In3AlGa2N6 in Cm by rSCAN (remark: doubtful: it includes the strain energy of another functional's geometry) -> energy of mixing ΔE$_{mix}$ (reference states: InGaN$_{2}$ and InAlN$_{2}$, both in space group R3m) -0.995 meV per atom